First-principles data

DFT (r2SCAN) run on amorphous InGaZnO₄, O atom (bonded to 1 In, 1 Ga and 2 Zn; 2.85 Å from the defect) at an O vacancy (charge 0; the missing O was bonded to 2 Ga and 1 Zn; nearest metals Ga at 1.4 Å, Ga at 1.5 Å, Zn at 2.8 Å, In at 2.9 Å and In at 3.4 Å) (remark: such values missed their lab check; a learned potential made the glass; includes a lasting rearrangement of the glass) finished: ¹⁷O C_Q = -2.54 MHz, asymmetry ηQ of the quadrupole coupling tensor = 0.40